Simulation summary

With PBEsol, we obtain for In2Te (C2/m) (-4.5% biaxial strain in the (001) plane) a density of states within about 0.2 eV of the Fermi level of 0.301 states/eV per atom and a mean in-plane stress, positive in tension of -1.204 GPa.
Calculations on CaAl2Cu4 (I4/mmm) with r2SCAN-L yield a density of states within about 0.2 eV of the Fermi level of 0.325 states/eV per atom.
With N12, we obtain for PtNiGe2 (Pmc2_1) a density of states within about 0.2 eV of the Fermi level of 0.295 states/eV per atom.
Calculations on PtTe2 (platinum ditelluride) (P-3m1) (+1% uniaxial strain parallel to [11-20]) with HSE06 yield a density of states within about 0.2 eV of the Fermi level of 0.313 states/eV per atom, a mean Fermi velocity of 5.400 10⁵ m/s, an energy relative to the unstrained cell of 0.957 meV/atom and a uniaxial stress, positive in tension of 1.212 GPa.
With LDA, we obtain for Mg2Pt6C (Fm-3m) (at the lattice parameters of Mg2Rh6C) a density of states within about 0.2 eV of the Fermi level of 0.131 states/eV per atom.
With r2SCAN+D3(BJ)+SOC, we obtain for Nb3B2 (P4/mbm) (at the lattice parameters of V3B2) a density of states within about 0.2 eV of the Fermi level of 0.218 states/eV per atom.
With mTASK, we obtain for RuPtAl2 (P4/mmm) a density of states within about 0.2 eV of the Fermi level of 0.127 states/eV per atom.
With BLYP, we obtain for Cu2HgPbSe4 (I-42m) a density of states within about 0.2 eV of the Fermi level of 0.294 states/eV per atom.
Calculations on V2GeN (P63/mmc) (on the lattice of Ti2GeN) with r2SCAN+SOC yield a density of states within about 0.2 eV of the Fermi level of 0.976 states/eV per atom.
With LDA, we obtain for Ca2MgPd2 (Immm) a density of states within about 0.2 eV of the Fermi level of 0.406 states/eV per atom.
With HSE06, we obtain for Ta2NbIr (P4_2/mmc) a density of states within about 0.2 eV of the Fermi level of 0.306 states/eV per atom.
Calculations on Ti4ZnSiC2 (P-6m2) with PBEsol yield a density of states within about 0.2 eV of the Fermi level of 0.526 states/eV per atom, a shear modulus (Hill average) of 98.68 GPa, a Young's modulus (Hill average) of 243.3 GPa, an elastic constant C11 of 304.9 GPa, an elastic constant C12 of 83.52 GPa and an elastic constant C13 of 78.57 GPa.